With DFT-r2SCAN, we obtain for ordered Cd0.5Hg0.5S [Cm, monoclinic] (-0.5% uniaxial strain along [100]) an electron effective mass of 0.08 m_e. With DFT (LDA), we obtain for Janus SnSSe [P3m1] an electron effective mass of 0.28 m_e. With DFT (LDA), we obtain for C1 Si1 [P-6m2, hexagonal] (+3.6% biaxial strain in the (0001) plane) an electron effective mass of 0.31 m_e. Measurements on unstrained C1 Si1 (phase not stated) find an electron mass of 0.6 m_e (mean value). Calculations on Al2 Ca1 Hf1 O6 [I-42m, tetragonal] with DFT-PBEsol yield an electron effective mass of 1.04 m_e. Calculations on Cd1 Sc4 Se8 Zn1 [C2, monoclinic] (on the lattice of ZnCdIn4Se8) with DFT-PBEsol yield an electron effective mass of 1.29 m_e. Calculations on Ba1 O6 Pb1 Sr1 Zr1 [F-43m, cubic] with DFT-r2SCAN yield an electron effective mass of 0.38 m_e. Calculations on Cu2AlGaO4 [Imm2] with DFT-PBEsol yield an electron effective mass of 0.55 m_e. With DFT (LDA), we obtain for Al1 B1 N2 [P3m1, trigonal] an electron effective mass of 0.50 m_e. With DFT-r2SCAN, we obtain for Hf2 O8 Si1 Sn1 [I-4m2, tetragonal] an electron effective mass of 0.58 m_e. With DFT-r2SCAN, we obtain for Hf2 O9 Pb1 Sr3 [P-3m1, trigonal] an electron effective mass of 0.56 m_e. Calculations on Al1 Cl3 [C2/m, monoclinic] with DFT (LDA) yield an electron effective mass of 1.02 m_e. Calculations on K2 Se3 [Cmc2_1, orthorhombic] with PBE+D3(BJ) yield an electron effective mass of 0.60 m_e. Calculations on Hf1 Mg2 O6 Ti1 [Pmm2, orthorhombic] with DFT-r2SCAN yield an electron effective mass of 0.50 m_e. With GFN1-xTB (tight binding), we obtain for C7 Si6 Sn1 [R3m, rhombohedral] an electron effective mass of 0.77 m_e. With DFT-PBE, we obtain for Pd3Nb2Se8 [Pbam] (-3.6% biaxial strain in the (010) plane) (remark: doubtful: the gap is so narrow that the bands may be inverted) an electron effective mass of 0.37 m_e. Calculations on zinc blende InP [F-43m, cubic] with RPBE yield an electron effective mass of 0.04 m_e. Measurements on it find an electron mass of 0.08 m_e (300 K). With DFT-r2SCAN, we obtain for Ge2 N8 Si1 Sn3 [Pm, monoclinic] (+1.5% biaxial strain in the (100) plane, other dimensions held) an electron effective mass of 0.19 m_e. With PBE+D3(BJ), we obtain for Ag1 La3 S7 Si1 [P6_3, hexagonal] (-1.5% biaxial strain in the (0001) plane) (remark: doubtful) an electron effective mass of 0.91 m_e. With DFT-PBE, we obtain for In1 N6 Sc5 [P2/m, monoclinic] (+0.8% biaxial strain in the (001) plane) an electron effective mass of 0.29 m_e. With GLLB-SC, we obtain for Pd3P2S8 [P-3m1] (+1.5% uniaxial strain along [1-100]) an electron effective mass of 1.17 m_e. Calculations on Al1 In1 O3 [R32, rhombohedral] with DFT-PBEsol yield an electron effective mass of 0.26 m_e. With DFT-PBEsol, we obtain for LaYAl2O6 [P4/mmm] an electron effective mass of 0.49 m_e. Calculations on Hf2 Ni1 Pt1 Sn2 [R3m, rhombohedral] with mBJ yield an electron effective mass of 0.78 m_e. Calculations on ordered W0.5Mo0.5Te2 [Pmmn, orthorhombic] (+1.5% uniaxial strain along [001], other dimensions held) with rVV10 (remark: doubtful) yield an electron effective mass of 0.59 m_e.